Computed values

| Compound | Space group | System | Functional | Remark | Result |
|---|---|---|---|---|---|
| AgIn$_2$SbTe$_2$ | I-4m2, #119 | - | r²SCAN+rVV10 | - | ρ 5.84 g/cm3; decomposition energy ΔE$_d$ (compound minus competing phases) 17 meV atom⁻¹; cohesive energy of the solid 2.99 eV/atom |
| C$_5$HfZr$_5$ | C2/m, #12 | (010) surface | r²SCAN | - | surface energy σ 1.6 J m⁻² |
| Ga$_2$MgN$_4$Si | I-42m, #121 | - | an optimally tuned hybrid (PBE-based, with a spin-orbit correction) | - | calculated optimally tuned hybrid-functional separation between the lowest direct gap and the fundamental gap 0.18 eV |
| C$_3$Ta$_2$Zr | C2/m, #12 | - | r²SCAN | - | formation enthalpy -0.8 eV/atom |
| AgP2 | P21/c | - | derived from HSE06, and from the study of doping limits (r²SCAN, against HSE06's band edges) | - | doping-limit window width 2.05 eV |
| Al$_2$Ba$_3$N$_4$ | Pnna, #52 | - | r²SCAN+rVV10 | - | incompressibility 87 GPa |
| F$_6$Mn$_2$Pb | Pnma, #62 | - | r²SCAN+U | - | ρ 5.40 g/cm3; decomposition energy ΔE$_d$ (compound minus competing phases) 3 meV atom⁻¹ |
| Nb$_2$Se$_3$ | P2$_1$/m, #11 | - | r²SCAN | - | formation enthalpy -1.0 eV/atom |
| CdAlAsSe | R3m | P on Se's site | the study of a defect (r²SCAN+rVV10, against HSE06's band edges, with one trapped carrier's self-interaction removed) | - | defect formation energy for a midgap Fermi level, minimized over the allowed atomic chemical potentials 0.60 eV |
| InS$_3$Si | P-31m, #162 | - | HSE06 | - | calculated minimum vertical gap between the valence and conduction bands 2.85 eV; calculated SOC-corrected band gap 1.99 eV |
| CaCo$_4$CsP$_4$ | P4/mmm, #123 | - | PBEsol | - | formation enthalpy -0.8 eV/atom |
| CdP$_2$Sn chalcopyrite | - | - | a search for surface states (r²SCAN+rVV10) | may differ on a face or cut of like energy | calculated band gap of the surface at the semilocal level 0.81 eV |